Calculated properties

* Si2N2O [Cmc21], vacancy of O next to a vacancy of Si, charge 0, spin 1, about C1 symmetry, nucleus: Si with 1 O at 1.62 Å and 3 N at 1.70 to 1.74 Å, 3.4 Å from the atom with the most spin: HSE06 (remark: the ground state is unsure; the isotropic part lacks core polarization) isotropic ²⁹Si hyperfine coupling a 16.7 MHz, axial ²⁹Si hyperfine coupling b (A∥ = a + 2b) -0.88 MHz
* β-Si3N4 [P63/m], Si on N's site next to interstitial H, charge 0, C1 but nearly Cs symmetry, atom: the defect's H, with 1 Si as neighbours: r2SCAN single-atom (Einstein) wavenumber (stiffest axis, with all other atoms held) 2223 cm-1, single-atom (Einstein) wavenumber (middle axis, with all other atoms held) 814 cm-1, single-atom (Einstein) wavenumber (softest axis, with all other atoms held) 634 cm-1
* Ge-N bond-breaking reaction in wet etching of an oxidized germanium nitride surface (modeled as the cluster Ge(OH)₃-NH₂) by aqueous HF, 1 M etchant, 3 more waters treated explicitly, associative channel: r²SCAN-D4/SMD//B3LYP-D4 (remark: this method missed its lab check; a structure keeps a stray imaginary mode) Gibbs energy of the second transition state relative to the separated reactants (Ge-N breaks, 25 °C) -11.7 kJ/mol
* amorphous SiO₂ surface with an OH density of 4.1 nm⁻², reaction O-H* + Hf(MeCp)2Me(OMe) → O-Hf(MeCp)2Me* + MeOH (Hf(MeCp)2Me(OMe) = methoxo(methyl)bis(methylcyclopentadienyl)hafnium) at a full inhibitor layer of butylphosphonic acid (bound by BuPO3H2 + OH* → PC4H10O3* + H2O; 3.4 per nm²), less one molecule per cell,, surface cell area 1.45 nm²: HSE06-D3(BJ)//r²SCAN+rVV10 (remark: not checked against measurements; a spectator ligand has slipped on or left its metal; one patch of a glass that a learned potential made; the separated products may be too high; the slab has a lower form) reaction energy (from the separated reactants to the separated products) 0.67 eV
* a-InGaZnO₄ (cooling rate 3 K/ps), O atom (neighbours In at 2.07 Å (which has 5 O), In at 2.11 Å (5 O), In at 2.15 Å (6 O); 2.51 Å from the defect) at an O vacancy holding one H (charge -1; as H on metal; the missing O was bonded to 1 In, 1 Ga and 2 Zn; nearest metals Ga at 1.7 Å, Zn at 1.9 Å, In at 2.4 Å, Zn at 2.5 Å and Ga at 3.5 Å): LAK on r²SCAN geometries (remark: such values missed their lab check; a learned potential made the glass; it may ionize in a larger cell; metals trap two of the electrons, and in HSE06 such forms are almost never as stable as charge +1) quadrupole coupling C_Q of ¹⁷O 5.76 MHz, field-gradient asymmetry η 0.18
* aqueous cleavage of the Si-Cl bond of Si(OSiH3)3-Cl (a cluster model of SiO2 with leftover Cl) by HF, explicit solvation by 3 extra waters, 1 molar etchant, direct channel, not via an adduct: PBE0-D3(BJ)/SMD//B3LYP-D4 (remark: this method missed its lab check) Gibbs energy of the reactant complex relative to the separated reactants (25 °C) 37.9 kJ/mol, Gibbs energy of the transition state relative to the separated reactants (Si-F forms, Si-Cl breaks and H transfer, 25 °C) 58.3 kJ/mol, Gibbs energy of the product complex relative to the separated reactants (25 °C) -15.0 kJ/mol
* polar o-ZrO₂ with 6.25% of the cations replaced by Sc and 1.56% of the O sites left vacant as compensation, (111) film, -2% biaxial strain, Zr₃₀Sc₂O₆₃ SQS cell, homogeneous polarization switching via the tetragonal phase: r²SCAN+rVV10 mean travel of the anions relative to the cations 0.560 Å, effective charge of an anion over its travel -1.98 e
* adsorbate-free Mo(110) surface, ordered monolayer of the phosphonic acid C8H19O3P (R-PO(OH)2 → RPO3* + H2, R = octyl), molecules packed at 3.58 per nm², 1 to a cell: rev-vdW-DF2 number of gauche bonds in the tails 0 per cell, mean number of bonds to the surface 5 per molecule, mean bond length from the molecule's O to the surface's Mo 2.25 Å
* wurtzite-structure Ga₀.₇₅Sc₀.₂₅N with 8.33% of its cation sites occupied by La, zero stress, single Ga₃₂Sc₁₂La₄N₄₈ SQS, monodomain state: r²SCAN+rVV10 (remark: not checked against measurements) elastic constant C11 250 GPa, elastic constant C12 137 GPa, elastic constant C13 112 GPa, elastic constant C33 225 GPa, elastic constant C44 65 GPa
* Cu [Fm3̄m], atomic selenium adsorbed on the (111) surface, unreconstructed vicinal (332), close-packed B-type steps (triangular microfacet), terrace width 11.7 Å, one Se per 7.6 Å of step length, Se at a step site bound to 2 step-edge Cu: PBEsol height above the unrelaxed step edge 1.48 Å, offset from the unrelaxed step edge towards the lower terrace 0.87 Å, shortest Se-Cu distance 2.24 Å
* gaseous Rh(MeCp)(CO)2⁺, doublet, cation of: dicarbonyl(methylcyclopentadienyl)rhodium: ωB97X-D3(BJ) zero-point energy 3.530 eV
* antipolar Pbca HfO₂ co-doped with 3.12% V on the cation sublattice and 1.56% N on the anion sublattice, unstressed, disorder represented by a single Hf₃₁VO₆₃N quasirandom cell: HSE06 on r²SCAN+rVV10 geometries (remark: not checked against measurements) calculated band gap (counting any defect levels) 3.88 eV
* reaction NiCp(NO)(g) + 4 SiH2I2(g) → NiSi2(s) + CpH(g) + 2 SiI4(g) + 7/2 H2(g) + NO(g): optB88-vdW//rev-vdW-DF2 (remark: this method missed its lab check, putting depositions too far uphill) electronic reaction energy -0.18 eV, reaction free energy with each gas at 1 bar (200 °C) -1.34 eV, reaction free energy with each gas at 1 bar (300 °C) -1.56 eV, reaction free energy with each gas at 1 bar (400 °C) -1.78 eV
* single Ag adatom on the Ti(0001) surface, no reaction with the surface: PBEsol (remark: the same calculation in r2SCAN+rVV10 missed its lab check; the program warned about an electronic state; the slab's magnetism may be an artefact) binding energy against the free atom (positive if bound) 3.29 eV
* InAs, boron interstitial defect: DD-RSH-CAM (remark: a charge may not be stable; a lower state may be missing; this method missed its lab check) highest stable charge 3 e
* clean NiAl(110), C atom (bonded to 2 H, N and C; one of 2 alike) of intact adsorbed SiH3(NEt2), coverage 1.08 × 10¹⁴ cm⁻²: r²SCAN ΔSCF on r²SCAN+rVV10 geometries (remark: its lab check passed, but had no case like this; the hole is probably overscreened in this small cell) core-level C 1s binding energy (from the Fermi level, calibrated to one measured line) 285.89 eV